Compound & Symmetry & Case & observed & Method & Remark & Result \\
\hline
CdSr2C3N6 & C2/m & - & - & PET-OMAD-S (machine-learned potential) & - & bulk modulus 67 GPa \\
AuCd-type PtNb & - & - & - & PBEsol & - & electron-phonon coupling constant λ 0.412; electrons' mean free path at 300 K 6.508 nm \\
Cu4PdSc & F-43m & - & - & PET-OMat-S (machine-learned potential) & - & bulk modulus 127 GPa \\
KLiRbIrH6 & F-43m & - & - & r2SCAN+SOC & - & energy of formation -0.34 eV per atom \\
Hg5SSeTe3 & Cm & - & - & SevenNet-0 (machine-learned potential) & - & energy of formation -0.17 eV per atom \\
CdY2Ag & Fm-3m & - & - & AM05 & - & volume 24.1 Å³ per atom \\
CaZnOSe & P63mc & - & - & PBEsol+D3 & - & energy of formation -1.89 eV per atom \\
HgPO2I & P2_1/m & - & - & r2SCAN+D3(BJ) & - & mean electron mass 0.86 electron masses \\
TiTaN2 & Pmn2_1 & on the lattice of TaWN2 & - & rMS-RPBEl & - & density of states within about 0.2 eV of the Fermi level 0.612 states/eV per atom \\
Sn2AgAuPd & P3m1 & on the lattice of PdAuCuSn2 & - & r2SCAN+SOC & - & computed band gap 0.00 eV \\
Ni2SrBaSi2 & Imma & - & - & BEEF-vdW & - & energy of formation -0.47 eV per atom \\
BaCuZn3 & I4mm & - & - & PBEsol & - & bulk modulus 54 GPa \\
AlGa3La & I4mm & - & - & PBEsol & - & bulk modulus 73 GPa \\
Au2SnSb & R-3m & +1.5% biaxial strain in the (11-20) plane, other dimensions held & - & HSE06 & - & density of states within about 0.2 eV of the Fermi level 0.397 states/eV per atom; mean Fermi velocity 10.93 10⁵ m/s \\
beta-Ti4Bi2O11 & - & +2% biaxial strain in the (001) plane, other dimensions held & unstrained Ti4Bi2O11 (monoclinic, C2/c): optical gap = 3.24 eV (powder, UV-Vis diffuse reflectance) & PBEsol & - & computed band gap 2.06 eV \\
TiCu3 & Pm-3m & - & - & HSE12s & - & computed band gap 0.00 eV \\
Ba2LaTaO6 & R-3 & -3% biaxial strain in the (0001) plane, other dimensions held & - & HSE06 & - & computed smallest direct gap 5.089 eV \\
Ag6As2O6SeS & R3 & - & - & LDA & - & hole mass (harmonic mean over directions) 0.767 m_e \\
GaAuTe2 & P3m1 & - & - & r2SCAN+rVV10 & without LO-TO splitting & top optical phonon 250 cm⁻¹ \\
Cd5S3Te2 & C2 & - & CdS0.6Te0.4 (alloy): optical gap = 1.54 eV (film, direct allowed transition, Tauc plot) & MVS & - & computed band gap 1.97 eV \\
Cs2TeCl2Br4 & I4/mmm & - & - & r²SCAN & - & mean electron mass 0.52 electron masses \\
Mn2OSe & I-42d & - & - & r²SCAN & not the ground state & energy of formation -1.30 eV per atom \\
GeBi2Se4 & R3m & - & - & r2SCAN+rVV10 & - & volume 27.8 Å³ per atom \\
Al2InBN4 & P-42m & at 7.5 GPa & - & HSE06 & - & computed band gap 3.52 eV \\
Ag2Mg2Ca & I4/mmm & - & - & PBEsol+D3 & - & density of states within about 0.2 eV of the Fermi level 0.492 states/eV per atom \\
Ga2AlPd2Y & P-3m1 & on the lattice of YPd2ZnGa2 & - & LDA & - & density of states within about 0.2 eV of the Fermi level 0.483 states/eV per atom \\
AlPt3 & Fm-3m & on the lattice of Cu3Al & - & AM05 & - & computed band gap 0.00 eV \\
RuMoHf2 & P4/mmm & - & - & PBEsol & - & resistivity at 300 K 9.6 μΩ cm \\
B2 AlRu & - & -2.4% uniaxial strain along [001] & - & rev-vdW-DF2 & - & density of states within about 0.2 eV of the Fermi level 0.783 states/eV per atom; mean Fermi velocity 5.611 10⁵ m/s; Drude plasma energy (mean over directions) 7.861 eV; Drude plasma energy (in the basal plane) 7.817 eV; Drude plasma energy (along c) 7.949 eV; resistivity times mean free path, ρλ (mean over directions) 5.555 10⁻¹⁶ Ω m² \\
FeRuHfSi & Imm2 & - & - & HISS & - & computed band gap 2.08 eV \\
AlRu2Sc3 & P4/mmm & - & - & HSE06 & - & volume 17.4 Å³ per atom \\
NiBa2Ge & Cm & - & - & PBEsol+DMFT & - & largest lasting moment of a d shell in the paramagnet 0.060 μB; largest instantaneous moment of a d shell 0.932 μB; mass enhancement of the quasiparticles 1.110 \\